alpha-gallium nitride, Ga vacancy (V_Ga), charge -1, spin 1, about Cs symmetry, nucleus: Ga with 4 N at 1.92 to 1.95 Å, 1.92 Å from the atom with the most spin, mean of 4 alike by r2SCAN on HSE06 geometries → quadrupole coupling eQVzz/h of ⁶⁹Ga 11.8 MHz, net spin on the atom (in its Voronoi cell) -0.006 electrons
InGaZnO4 in P2/m, Al on Ga's site next to a vacancy of Zn, Ga and Zn ordered in rows, charge -1, spin 1/2, about C1 symmetry, nucleus: Ga with 5 O at 1.87 to 2.15 Å, 1.9 Å from the atom with the most spin by DD-PBE0 on HSE06 geometries (remark: this charge is never the stable one) → quadrupole coupling eQVzz/h of ⁶⁹Ga -11.3 MHz, net spin on the atom (in its Voronoi cell) -0.009 electrons
monoclinic gallium oxide, Ge-vacancy pair (Ge_Ga–V_Ga), charge -1, spin 1/2, on the Ga site with 4 O at a mean 1.84 Å and the Ga site with 4 O at a mean 1.84 Å, about Cs symmetry, nucleus: Ga with 6 O at 1.91 to 2.05 Å, 2.05 Å from the atom with the most spin, mean of 2 alike by PBEsol on HSE06 geometries (remark: this charge is never the stable one) → quadrupole coupling eQVzz/h of ⁶⁹Ga 10.9 MHz, net spin on the atom (in its Voronoi cell) -0.004 electrons